Calculated properties

formula  space group  system  theory  remark  result
ordered Mg0.5Zn0.5Se  P-4m2  Si-on-Zn substitution, an ordered alloy, with the pure elements as reservoirs  r2SCAN+rVV10 with HSE06 band edges  not checked against measurements  formation energy with Fermi level in mid gap 2.10 eV; most stable charge with Fermi level in mid gap 2 e
Aurivillius-phase SrBi2Ta2O9  Cmc21  Ir-on-Bi substitution, with the pure elements as reservoirs  rev-vdW-DF2 with HSE06 band edges  not checked against measurements  formation energy with Fermi level in mid gap 3.83 eV; most stable charge with Fermi level in mid gap 1 e
GaAlSb2  P-4m2  Ge on Al's site, an ordered alloy, with the pure elements as reservoirs  rev-vdW-DF2 with HSE06 band edges  not checked against measurements  formation energy with Fermi level in mid gap 0.86 eV; most stable charge with Fermi level in mid gap 1 e
YAl3N4  Cm  vanadium-on-Al substitution, an ordered alloy, on the 2a site with 4 N neighbours at a mean 1.95 Å, with the pure elements as reservoirs  HSE06 hybrid DFT  a hybrid suits this metal reservoir poorly; not checked against measurements  formation energy with Fermi level in mid gap 0.57 eV; most stable charge with Fermi level in mid gap 1 e; formation energy with Fermi level at valence band top (charge +2) -2.56 eV; formation energy with Fermi level at valence band top (charge +1) -1.29 eV; formation energy with Fermi level at valence band top (charge 0) 0.60 eV; formation energy with Fermi level at valence band top (charge -1) 4.14 eV
InAl3P4  P-43m  Pt on Al's site, an ordered alloy, with the pure elements as reservoirs  r2SCAN with HSE06 band edges  not checked against measurements  formation energy with Fermi level in mid gap 2.40 eV; most stable charge with Fermi level in mid gap 0.00 e
zinc-blende CdTe  F-43m  K on Cd's site, with the pure elements as reservoirs  HSE06 hybrid DFT  a lower state may be missing; not checked against measurements  formation energy with Fermi level in mid gap 0.77 eV; most stable charge with Fermi level in mid gap -1 e; formation energy with Fermi level at valence band top (charge +1) 0.63 eV; formation energy with Fermi level at valence band top (charge -1) 1.55 eV
ordered Mg0.25Zn0.75Se  P-43m  B-on-Mg substitution, an ordered alloy, with the pure elements as reservoirs  rev-vdW-DF2 with HSE06 band edges  not checked against measurements  formation energy with Fermi level in mid gap 3.14 eV; most stable charge with Fermi level in mid gap 1 e
MgZn7Se8  F-43m  I on Se's site, an ordered alloy, on the 16e site with 4 Zn neighbours at a mean 2.47 Å, with the pure elements as reservoirs  HSE06 hybrid DFT  not checked against measurements  formation energy with Fermi level in mid gap 0.75 eV; most stable charge with Fermi level in mid gap 1 e; formation energy with Fermi level at valence band top (charge +1) -0.50 eV
rhombohedral BaTiO3  -  interstitial Cr atom, with the pure elements as reservoirs  HSE06 hybrid DFT  a lower state may be missing; a hybrid suits this metal reservoir poorly; not checked against measurements  formation energy with Fermi level in mid gap 0.78 eV; most stable charge with Fermi level in mid gap 2 e; formation energy with Fermi level at valence band top (charge +5) -6.43 eV; formation energy with Fermi level at valence band top (charge +3) -5.12 eV; formation energy with Fermi level at valence band top (charge +2) -3.38 eV; formation energy with Fermi level at valence band top (charge 0) 4.01 eV
GaAl3P4  P-43m  interstitial K, an ordered alloy, with the pure elements as reservoirs  rev-vdW-DF2 with HSE06 band edges  a lower state may be missing; not checked against measurements  formation energy with Fermi level in mid gap 3.22 eV; most stable charge with Fermi level in mid gap 1 e
rhombohedral LaAlO3  -  Zr-on-La substitution, with the pure elements as reservoirs  rev-vdW-DF2 with HSE06 band edges  not checked against measurements  formation energy with Fermi level in mid gap 1.68 eV; most stable charge with Fermi level in mid gap 1 e
alpha-quartz GeO2  -  Pt-on-Ge substitution, with the pure elements as reservoirs  r2SCAN with HSE06 band edges  not checked against measurements  formation energy with Fermi level in mid gap 6.89 eV; most stable charge with Fermi level in mid gap 0.00 e